Calculations on an O atom (bonded to 1 In, 1 Ga and 1 Zn; 3.42 Å from the defect) at an O vacancy (charge +2; the missing O was bonded to 2 In and 1 Ga; nearest metals In at 2.2 Å, Ga at 2.3 Å, In at 2.4 Å, In at 3.3 Å and Ga at 3.6 Å) in low-density amorphous InGaZnO₄ (5.53 g/cm³) with DFT-r2SCAN (remark: such values missed their lab check; a learned potential made the glass) yield a ¹⁷O NMR quadrupolar coupling parameter C_Q of 5.53 MHz and an asymmetry η_Q of the quadrupole coupling tensor of 0.64.